DFT results

Task: estimate the DFT-PBEsol result for the indium aluminum nitride InAlN$_{2}$ (space group R3m, rhombohedral) (at 3 GPa) (remark: without LO-TO splitting).
Answer: top zone-centre optical mode 735 cm⁻¹

Q: What does DFT-PBE give for WNi2Al (space group Fm-3m) (at 12 GPa)?
A: The N(E) within ~0.2 eV of E$_{F}$ is 0.630 states/eV per atom.

Q: What does DFT-PBEsol give for C$_{3}$Si$_{2}$ (space group R3m, rhombohedral) (+1% biaxial strain in the (0001) plane)?
A: The harmonic average of the effective mass of holes over crystal directions is 0.613 m0, the total energy per atom referenced to zero strain is 3.397 meV per atom and the avg. in-plane stress (+ = tension) is 5.539 GPa.

Q: What does DFT-PBE give for RbTe$_{2}$O$_{6}$ (space group Fd$\bar{3}$m, cubic)?
A: The ΔE$_{f}$ is -1.13 eV/atom.